{"formula": "Mn4Co4BiSb3", "sg": "P-43m", "case": "on the lattice of Mn4Rh4BiSb3", "xc": "PBEsol", "remark": "without LO-TO splitting", "highest Γ-point phonon frequency [cm⁻¹]": 196}
{"formula": "LaY3Pd4O10", "sg": "Pm", "case": "-1.2% biaxial strain in the (001) plane", "xc": "r2SCAN", "remark": "without LO-TO splitting", "highest Γ-point phonon frequency [cm⁻¹]": 625}
{"formula": "GaAlN2", "sg": "P3m1, no. 156", "case": "biaxially strained by +2.4% in the (10-10) plane", "xc": "HSE06", "calculated minimum direct band gap [eV]": 3.742}
{"formula": "PbSnSe2", "sg": "P4/mmm, no. 123", "case": "(001) plane strained biaxially by +1.6%, remaining dimensions unchanged", "xc": "r2SCAN", "remark": "without LO-TO splitting", "highest Γ-point phonon frequency [cm⁻¹]": 89}
{"formula": "ZrNbAlC", "sg": "P-6m2", "xc": "PET-MAD-S 1.6 (machine-learned potential)", "bulk modulus K [GPa]": 142}
{"formula": "Ba2Ag2SeTeBr2", "sg": "P4mm, no. 99", "xc": "SCAN", "calculated band gap Eg [eV]": 1.46}
{"formula": "In5As4Sb", "sg": "I-4, no. 82", "xc": "r2SCAN", "average volume per atom [Å³/atom]": 29.7}
{"formula": "Cd3Sb2", "sg": "P-3m1", "case": "on the lattice of In3Sb2", "xc": "SCAN", "DOS within ~0.2 eV of EF [states/eV per atom]": 0.397}
{"formula": "Rb2Li2SSe", "sg": "P4mm", "xc": "HSE06", "calculated band gap Eg [eV]": 3.68}
{"formula": "Pt3AuZn2", "sg": "P4/mmm, no. 123", "xc": "HSE06", "average volume per atom [Å³/atom]": 15.0}
{"formula": "YScHf", "sg": "I4mm, no. 107", "xc": "r2SCAN", "bulk resistivity × MFP, basal plane [10⁻¹⁶ Ω m²]": 10.66, "out-of-plane (c-axis) ρλ product [10⁻¹⁶ Ω m²]": 27.89}
{"formula": "HfTiMoCu", "sg": "P4mm, no. 99", "xc": "r2SCAN", "formation energy per atom [eV atom⁻¹]": -0.12}
{"formula": "Rh3P3I5Cl", "sg": "P31m", "xc": "r2SCAN+rVV10", "remark": "doubtful: it includes the strain energy of another functional's geometry", "energy of mixing ΔE_mix (reference states: RhPCl2 and RhPI2, both in space group P3m1) [meV atom⁻¹]": 13.69}
{"formula": "Ga3AlP2Sb2", "sg": "R3m, no. 160", "case": "+2.4% [11-20] uniaxial strain, lateral dimensions fixed", "xc": "r2SCAN", "remark": "without LO-TO splitting", "highest Γ-point phonon frequency [cm⁻¹]": 424}
{"formula": "CuIn4AlTe8", "sg": "P-42m", "xc": "PBEsol", "Debye temperature ΘD from the average sound velocity [K]": 170.9}
{"formula": "ZrPtGe", "sg": "F-43m", "case": "-3% biaxial strain in the (001) plane", "xc": "PBEsol", "energy relative to the unstrained structure [meV atom⁻¹]": 23.72, "avg. in-plane stress (+ = tension) [GPa]": -6.477}